{"compound": "α-PbO2-type TiO2 with 1 Mg for Ti and 1 W for Ti in 16 formula units", "system": "lowest arrangement found, stress-free, space group P1", "method": "r2SCAN+rVV10", "remark": "not checked against measurements; the α-PbO2-type cell's phonons weren't tested", "smallest unit cell dimension [Å]": 4.542, "median cell edge length [Å]": 4.910, "largest of the lattice constants a, b and c [Å]": 5.519, "unit-cell volume per formula unit (V/Z) [Å³]": 30.77, "maximum ionic displacement relative to the ideal sites [Å]": 0.13}